First-principles data

Compound; Case; Method; Remark; Result
a-GaZnO (Ga:Zn = 2:1); Ga atom (bonded to 4 O at 1.83 to 1.89 Å) (the 2nd highest in coupling of 3 such), pristine, quenched model 7; r2SCAN; "such values missed their lab check; a learned potential made the glass"; "⁷¹Ga C_Q 12.3 MHz; quadrupolar asymmetry parameter η_Q 0.86"
amorphous indium gallium zinc oxide with an atomic ratio of In:Ga:Zn = 1:4:1; "Ga atom (bonded to 4 O; 3.66 Å from the defect) at an O vacancy (charge 0; the missing O was bonded to 2 Ga and 1 Zn; nearest metals Ga at 1.6 Å, Zn at 1.7 Å, Ga at 2.2 Å, Ga at 2.6 Å and In at 3.3 Å)"; HSE06 on r²SCAN geometries; "such values missed their lab check; a learned potential made the glass"; ⁷¹Ga C_Q 11.5 MHz